First-principles data

monoclinic ZrO2 [P21/c], Ni on Zr's site, charge +2, spin 1, about C1 symmetry, nucleus: Zr with 7 O at 2.03 to 2.38 Å, 2.38 Å from the atom with the most spin / r²SCAN on HSE06 geometries (remark: hardly checked against measurements for such a metal; a lower, rearranged state exists; the isotropic part lacks core polarization; in a test radical the isotropic part was over 25% off the all-electron value) / ⁹¹Zr anisotropic hyperfine coupling constant b (A∥ = a + 2b) -0.48 MHz
HfZrO<sub>4</sub> [Pc], Y substituting for Hf (YHf), polar orthorhombic phase, Hf and Zr in alternate (001) planes, charge 0, spin 1/2, about C1 symmetry, nucleus: Zr with 7 O at 2.05 to 2.23 Å, 3.16 Å from the atom with the most spin / r²SCAN on HSE06 geometries (remark: a lower, rearranged state exists; the defect's images may have set the spin's place; the isotropic part lacks core polarization; in a test radical the isotropic part was over 25% off the all-electron value) / ⁹¹Zr anisotropic hyperfine coupling constant b (A∥ = a + 2b) -0.41 MHz